fcc Cu(111) / bcc Mo(110) junction, lowest in energy among 3 small supercells, in bottom-up order, commensurate at 10:8 surface cells, at most 0.9% strain, 6° relative rotation of close-packed rows, roughly 25% of atoms randomly interchanged between the two interfacial monolayers by LAK + Landauer transport (remark: the same calculation in r2SCAN missed its lab check on sharp joins of pure metals; the mixing is imposed, and needn't be stable) → specific resistance 1.09 fΩ m², mean electron reflection probability 54.9 %, Landauer conductance per area 0.5023 ×10¹⁵ S/m²
Σ9 (110)/(-7-78)[1-10] asymmetric tilt grain boundary in bcc Mo by LAK + Landauer transport (remark: the same calculation in r2SCAN missed its lab check) → specific resistance 1.10 fΩ m², mean electron reflection probability (incident from the (110) grain) 54.6 %, mean electron reflection probability (incident from the (-7-78) grain) 56.4 %, Landauer conductance per area 0.5062 ×10¹⁵ S/m²
planar fault with fault vector ≈ [0.63 -0.63 0.5] obtained by relaxing the 1/2[1 -1 1](1 1 0) APB in CsCl-type RuAl by r2SCAN + Landauer transport (remark: this method missed its lab check on pure metals' clean boundaries; it slid to another displacement vector as it relaxed) → specific resistance 1.69 fΩ m², mean electron reflection probability 69.8 %, Landauer conductance per area 0.4131 ×10¹⁵ S/m²
hcp Ru(0001)/7 F atoms per nm²/hcp Ru(0001) junction, stack order bottom → top, close-packed rows ∥ by r2SCAN + Landauer transport (remark: this method missed its lab check on sharp joins of pure metals; an idealized interface) → specific resistance 0.653 fΩ m², mean electron reflection probability 52.6 %, Landauer conductance per area 0.8049 ×10¹⁵ S/m²
Σ99 (771)[1-10] symmetric tilt grain boundary in fcc Ag by LAK + Landauer transport (remark: the same calculation in r2SCAN missed its lab check; a lower structure may exist; may depend on the cell's size; the boundary changed form in its last relaxation) → specific resistance 0.157 fΩ m², mean electron reflection probability 12.5 %, Landauer conductance per area 0.7935 ×10¹⁵ S/m²
the Σ3 (441)/(225)[1-10] asymmetric tilt grain boundary in bcc W by PBEsol + SOC + Landauer transport (remark: the same calculation in r2SCAN missed its lab check) → specific resistance 1.66 fΩ m², mean electron reflection probability (incident from the (441) grain) 55.6 %, mean electron reflection probability (incident from the (225) grain) 57.0 %, Landauer conductance per area 0.3393 ×10¹⁵ S/m²
NiAl grain boundary (CsCl prototype, asymmetric tilt, rotation axis [110], rotation angle 24.7°, GB planes (-6 6 5)/(-7 7 1)) by r2SCAN + Landauer transport (remark: this method missed its lab check on pure metals' clean boundaries; a lower structure may exist; a form of nearly equal energy has another resistance) → specific resistance 0.771 fΩ m², mean electron reflection probability (incident from the (-6 6 5) grain) 45.8 %, mean electron reflection probability (incident from the (-7 7 1) grain) 43.8 %, Landauer conductance per area 0.5809 ×10¹⁵ S/m²
Σ51 (117)[1-10] symmetric tilt grain boundary in fcc Rh by PBEsol + Landauer transport (remark: the same calculation in r2SCAN missed its lab check) → specific resistance 0.407 fΩ m², mean electron reflection probability 49.0 %, Landauer conductance per area 1.204 ×10¹⁵ S/m²
Σ53 (950)[001] symmetric tilt grain boundary in fcc Cu by r2SCAN + Landauer transport (remark: this method missed its lab check) → specific resistance 0.138 fΩ m², mean electron reflection probability 13.8 %, Landauer conductance per area 1.000 ×10¹⁵ S/m²
C54 TiSi2(001) / 7 atomic planes of N-terminated rock-salt TiN(111) / hcp Ru(0001) junction, layers given bottom to top with 3, 7 and 9 surface cells, strained no more than 2.7%, close-packed directions each rotated from the preceding crystal's by 18° then 19°, cell chosen with a < b < c by r2SCAN + Landauer transport (remark: this method missed its lab check on sharp joins of pure metals; an idealized interface) → specific resistance 3.23 fΩ m², mean electron reflection probability (incident from the lower TiSi2) 58.5 %, mean electron reflection probability (incident from the upper Ru) 86.8 %, Landauer conductance per area 0.2248 ×10¹⁵ S/m²
structure consisting of two bcc Mo(110) leads separated by 4 monolayers of bcc W(110), bottom-up, ≤ 0.4% lattice strain, aligned close-packed directions by PBEsol + Landauer transport (remark: the same calculation in r2SCAN missed its lab check on sharp joins of pure metals; an idealized interface) → specific resistance 0.306 fΩ m², mean electron reflection probability 26.8 %, Landauer conductance per area 0.8738 ×10¹⁵ S/m²
fcc Cu(111) / Mo-terminated A15 Mo3Si(001) junction, layers listed bottom to top, 17:4 commensurate supercell, up to 1.9% strain, close-packed directions misaligned by 7° between successive crystals by r2SCAN + Landauer transport (remark: this method missed its lab check on sharp joins of pure metals; an idealized interface; a lower structure may exist) → specific resistance 1.91 fΩ m², mean electron reflection probability (incident from the lower Cu) 69.9 %, mean electron reflection probability (incident from the upper Mo3Si) 58.0 %, Landauer conductance per area 0.3356 ×10¹⁵ S/m²
Ti substituting for Si at the asymmetric 82° grain boundary (-1 3 -2)/(-1 0 1) in C54 TiSi2, lowest arrangement found, 4.97 antisite atoms per nm², with a the shortest axis and c the longest by LAK + Landauer transport (remark: the same calculation in r2SCAN missed its lab check on pure metals' clean boundaries; a lower structure may exist; without spin, though a magnetic state lies lower) → specific resistance 2.27 fΩ m², mean electron reflection probability (incident from the (-1 3 -2) grain) 58.8 %, mean electron reflection probability (incident from the (-1 0 1) grain) 59.7 %, Landauer conductance per area 0.2613 ×10¹⁵ S/m²
fcc rhodium(111) electrodes sandwiching roughly 15 Å of melt-quenched TiN, lowest-energy of 3 small samples, listed bottom to top, close-packed rows parallel, both leads aligned by LAK + Landauer transport (remark: the same calculation in r2SCAN missed its lab check on sharp joins of pure metals; a learned potential made the glass; the film is partly ordered) → specific resistance 6.78 fΩ m², mean electron reflection probability 93.8 %, Landauer conductance per area 0.1383 ×10¹⁵ S/m²
fcc Cu(111) / one sheet of h-BN / fcc Cu(111) junction, listed from the bottom up, strained by up to 0.3%, close-packed rows parallel, the two leads twinned, taking the sheet's zigzag rows by LAK + Landauer transport (remark: the same calculation in r2SCAN missed its lab check on sharp joins of pure metals; an idealized interface) → specific resistance 14.3 fΩ m², mean electron reflection probability 94.1 %, Landauer conductance per area 0.06578 ×10¹⁵ S/m²
Σ7 (321)[-111] symmetric tilt grain boundary in rock-salt TaC by r2SCAN + Landauer transport (remark: this method missed its lab check on pure metals' clean boundaries; may not be converged) → specific resistance 1.45 fΩ m², mean electron reflection probability 61.4 %, Landauer conductance per area 0.4252 ×10¹⁵ S/m²
the N-terminated rock-salt TiN(111) / bcc Mo(110) junction, listed from the bottom up, matched at 9:10 surface cells, strained by up to 0.7%, close-packed rows parallel by PBEsol + Landauer transport (remark: the same calculation in r2SCAN missed its lab check on sharp joins of pure metals; an idealized interface) → specific resistance 1.27 fΩ m², mean electron reflection probability (incident from the lower TiN) 63.3 %, mean electron reflection probability (incident from the upper Mo) 59.4 %, Landauer conductance per area 0.4846 ×10¹⁵ S/m²
the fcc Rh(111) / 7 atomic planes of bcc Ta(110) / fcc Rh(111) junction, listed from the bottom up, matched at 11:9:11 surface cells, strained by up to 0.4%, each crystal's close-packed rows turned from the last one's by 5° then 5°, the two leads aligned by PBEsol + Landauer transport (remark: the same calculation in r2SCAN missed its lab check on sharp joins of pure metals; an idealized interface) → specific resistance 1.46 fΩ m², mean electron reflection probability 76.2 %, Landauer conductance per area 0.5231 ×10¹⁵ S/m²
Σ3 (110) twist grain boundary in L12 Al3Sc by PBEsol + Landauer transport (remark: the same calculation in r2SCAN missed its lab check on pure metals' clean boundaries) → specific resistance 2.16 fΩ m², mean electron reflection probability 55.4 %, Landauer conductance per area 0.2561 ×10¹⁵ S/m²
the Ni-rich antiphase boundary on (1 1 1) with displacement vector 1/2[1 0 0] in fluorite NiSi2 by PBEsol + Landauer transport (remark: the same calculation in r2SCAN missed its lab check on pure metals' clean boundaries) → specific resistance 0.453 fΩ m², mean electron reflection probability 21.8 %, Landauer conductance per area 0.4806 ×10¹⁵ S/m²
the Σ17 (530)[001] symmetric tilt grain boundary in bcc Ta by LAK + Landauer transport (remark: the same calculation in r2SCAN missed its lab check) → specific resistance 0.715 fΩ m², mean electron reflection probability 54.2 %, Landauer conductance per area 0.7578 ×10¹⁵ S/m²
Mo/MoO2/Mo sandwich with bcc (110) leads and ~4 Å of melt-quenched MoO2, best of 3 small samples by total energy, bottom/middle/top order, close-packed rows ∥ close-packed rows by r2SCAN + Landauer transport (remark: this method missed its lab check on sharp joins of pure metals; a learned potential made the glass; the film has reacted with the leads) → specific resistance 3.69 fΩ m², mean electron reflection probability 81.0 %, Landauer conductance per area 0.2195 ×10¹⁵ S/m²
Al substituting for Ir at the asymmetric 52.2° grain boundary (3 -4 0)/(2 -11 10) (Σ75) in CsCl-type IrAl, lowest arrangement found, 1.49 antisite atoms per nm² by r2SCAN + Landauer transport (remark: this method missed its lab check on pure metals' clean boundaries; may not be converged) → specific resistance 8.71 fΩ m², mean electron reflection probability (incident from the (3 -4 0) grain) 72.8 %, mean electron reflection probability (incident from the (2 -11 10) grain) 73.0 %, Landauer conductance per area 0.08369 ×10¹⁵ S/m²
interface between NaCl-type ZrN(001) and fcc Cu(111), stack given from the bottom up, 8/15 in-plane cell matching, maximum strain 1.3%, parallel close-packed rows by PBEsol + Landauer transport (remark: the same calculation in r2SCAN missed its lab check on sharp joins of pure metals; an idealized interface) → specific resistance 1.82 fΩ m², mean electron reflection probability (incident from the lower ZrN) 64.9 %, mean electron reflection probability (incident from the upper Cu) 67.5 %, Landauer conductance per area 0.3631 ×10¹⁵ S/m²